Computed values

r2SCAN run on CHfSnTi2 in No. 123 finished: mean Hf Bader volume = 14.8 Å3, mean Ti Bader volume = 11.5 Å3, mean Sn Bader volume = 29.4 Å3, mean C Bader volume = 14.0 Å3
r2SCAN+U run on Mg14NiO16Sr in No. 47 finished: mean Sr Bader volume = 12.9 Å3, mean Mg Bader volume = 4.6 Å3, mean Ni Bader volume = 8.7 Å3, mean O Bader volume = 14.4 Å3
r2SCAN run on AgBa2Pt in No. 38 finished: mean Ba Bader volume = 30.0 Å3, mean Pt Bader volume = 37.0 Å3, mean Ag Bader volume = 32.5 Å3
r2SCAN run on Zn4B6O12S in I-43m finished: mean Zn Bader volume = 10.4 Å3, mean B Bader volume = 1.2 Å3, mean O Bader volume = 12.2 Å3, mean S Bader volume = 26.1 Å3
r2SCAN run on EuGa2O12Se4 in No. 10 finished: mean Eu Bader volume = 19.0 Å3, mean Ga Bader volume = 6.9 Å3, mean Se Bader volume = 14.6 Å3, mean O Bader volume = 14.4 Å3
r2SCAN+U run on B2BaFe2O7 in No. 155 finished: mean Ba Bader volume = 24.6 Å3, mean Fe Bader volume = 10.3 Å3, mean B Bader volume = 1.7 Å3, mean O Bader volume = 17.9 Å3
r2SCAN+U run on Co3O16P4Sb in No. 6 finished: mean Co Bader volume = 9.1 Å3, mean Sb Bader volume = 9.3 Å3, mean P Bader volume = 2.8 Å3, mean O Bader volume = 14.2 Å3
r2SCAN+rVV10 run on Cs2SSb2Sc2 in No. 139 finished: mean Cs Bader volume = 41.1 Å3, mean Sc Bader volume = 12.1 Å3, mean Sb Bader volume = 50.5 Å3, mean S Bader volume = 26.4 Å3